Simulation summary

La3CuGeSe7 [#173], at 300 K / r2SCAN+rVV10 / lattice thermal conductivity along the a axis within a single 100 nm grain 1.1 W/m·K / lattice thermal conductivity κL of an individual 100 nm crystallite along the b axis 1.1 W/m·K / intragrain lattice thermal conductivity along c for a grain size of 100 nm 1.4 W/m·K
barium manganese titanium oxide (Ba4Mn3TiO12) [#166], at 300 K / r2SCAN+U / lattice thermal conductivity along the a axis within a single 100 nm grain 3.3 W/m·K / lattice thermal conductivity κL of an individual 100 nm crystallite along the b axis 3.3 W/m·K / intragrain lattice thermal conductivity along c for a grain size of 100 nm 4.3 W/m·K
sodium gadolinium selenide (NaGdSe2) [#166], at 300 K / r2SCAN+rVV10 / lattice thermal conductivity along the a axis within a single 100 nm grain 3.9 W/m·K / lattice thermal conductivity κL of an individual 100 nm crystallite along the b axis 3.9 W/m·K / intragrain lattice thermal conductivity along c for a grain size of 100 nm 1.2 W/m·K
GaSi3C3N [Pm], at 300 K / r2SCAN meta-GGA / lattice thermal conductivity along the a axis within a single 100 nm grain 29 W/m·K / lattice thermal conductivity κL of an individual 100 nm crystallite along the b axis 58 W/m·K / intragrain lattice thermal conductivity along c for a grain size of 100 nm 30 W/m·K
cobalt chromium sulfide (CoCrS2) [#115], at 300 K / r2SCAN+rVV10 (remark: metallic, and in good metals electrons carry most of the heat; the lattice part leaves out scattering by electrons, so may be too high) / lattice thermal conductivity along the a axis within a single 100 nm grain 16 W/m·K / lattice thermal conductivity κL of an individual 100 nm crystallite along the b axis 16 W/m·K / intragrain lattice thermal conductivity along c for a grain size of 100 nm 1.4 W/m·K
indium gallium antimonide (InGa2Sb3) [#9], at 600 K / r2SCAN+rVV10 / lattice thermal conductivity along the a axis within a single 100 nm grain 2.9 W/m·K / lattice thermal conductivity κL of an individual 100 nm crystallite along the b axis 2.6 W/m·K / intragrain lattice thermal conductivity along c for a grain size of 100 nm 2.8 W/m·K
Ba2Cu(AsO4)2 [#12], at 600 K / r2SCAN meta-GGA / lattice thermal conductivity along the a axis within a single 100 nm grain 1.0 W/m·K / lattice thermal conductivity κL of an individual 100 nm crystallite along the b axis 1.4 W/m·K / intragrain lattice thermal conductivity along c for a grain size of 100 nm 1.0 W/m·K
RbBa4Sb3O [#140], at 300 K / r2SCAN+rVV10 / lattice thermal conductivity along the a axis within a single 100 nm grain 0.81 W/m·K / lattice thermal conductivity κL of an individual 100 nm crystallite along the b axis 0.81 W/m·K / intragrain lattice thermal conductivity along c for a grain size of 100 nm 0.97 W/m·K